Simulation summary

α-cristobalite SiO$_2$(101) slab bearing 4.9 single silanols (≡Si-OH) per square nanometer of surface, band of the scissor of CH2 bonded to C and O (one mode per cell) at the reacting site after the step O-H* + SiMe3(OEt) → O-SiMe2(OEt)* + CH4, 1.6 nm² supercell; r2SCAN+rVV10 (remark: not checked against measurements; the product may have lower forms); infrared intensity (per cell, field normal to the surface) 0.9 km/mol